{"compound": "orthorhombic ordered Cd0.5Zn0.5S0.75Se0.25", "space_group": "Cmm2, no. 35", "system": "+2.4% uniaxial strain along [010]", "method": "r2SCAN meta-GGA", "longest distance from Zn to its first shell of neighbours [Å]": 2.473, "mean transverse strain [%]": -0.786}
{"compound": "Mg2Zn3Se4Te", "space_group": "Imm2", "system": "at 6 GPa", "method": "r2SCAN meta-GGA", "longest distance from Zn to its first shell of neighbours [Å]": 2.541, "change in volume [%]": -8.611}
{"compound": "monoclinic ordered Hg0.25Zn0.75S0.5Se0.5", "space_group": "Pm, no. 6", "system": "+1% uniaxial strain along [100]", "method": "HSE06 hybrid DFT", "longest distance from Zn to its first shell of neighbours [Å]": 2.511, "mean transverse strain [%]": -0.254}
{"compound": "Mg2Zn2S3Te", "space_group": "Amm2", "system": "-1.2% uniaxial strain along [010]", "method": "r2SCAN meta-GGA", "longest distance from Zn to its first shell of neighbours [Å]": 2.580, "mean transverse strain [%]": 0.376}
{"compound": "orthorhombic BeZn4SeTe4", "space_group": "Imm2, no. 44", "system": "+0.5% biaxial strain in the (100) plane", "method": "r2SCAN meta-GGA", "longest distance from Zn to its first shell of neighbours [Å]": 2.638, "strain normal to the (100) plane [%]": -0.321}
{"compound": "monoclinic HgZnCdSe3", "space_group": "Cc, no. 9", "system": "-2% uniaxial strain along [010]", "method": "HSE06 hybrid DFT", "longest distance from Zn to its first shell of neighbours [Å]": 2.496, "mean transverse strain [%]": 0.658}
{"compound": "ZnHgS2", "space_group": "Pmn21", "method": "HSE06 hybrid DFT", "longest distance from Zn to its first shell of neighbours [Å]": 2.441}
{"compound": "α-Zn2V2O7", "system": "-1% uniaxial strain along [001]", "method": "r2SCAN meta-GGA", "longest distance from Zn to its first shell of neighbours [Å]": 2.081, "mean transverse strain [%]": 0.309}
{"compound": "monoclinic ZnAsS3", "space_group": "C2/m, no. 12", "system": "+1% biaxial strain in the (001) plane", "method": "HSE06+D3", "longest distance from Zn to its first shell of neighbours [Å]": 2.596, "strain normal to the (001) plane [%]": -0.411}
{"compound": "triclinic HfScAu8Zn2", "space_group": "P-1, no. 2", "system": "at 1.5 GPa", "method": "r2SCAN meta-GGA", "longest distance from Zn to its first shell of neighbours [Å]": 3.322, "change in volume [%]": -1.065}
{"compound": "orthorhombic SrMgZn2F8", "space_group": "Cmmm, no. 65", "system": "+2.4% biaxial strain in the (001) plane", "method": "r2SCAN meta-GGA", "longest distance from Zn to its first shell of neighbours [Å]": 2.122, "strain normal to the (001) plane [%]": -1.740}
{"compound": "monoclinic ZnN6", "space_group": "P21/c, no. 14", "system": "+0.5% biaxial strain in the (100) plane", "method": "r2SCAN+D3(BJ)", "longest distance from Zn to its first shell of neighbours [Å]": 2.033}
{"compound": "monoclinic CaNi3ZnAl", "space_group": "P2/m, no. 10", "system": "-1% uniaxial strain along [100]", "method": "r2SCAN meta-GGA", "longest distance from Zn to its first shell of neighbours [Å]": 2.597, "mean transverse strain [%]": 0.290}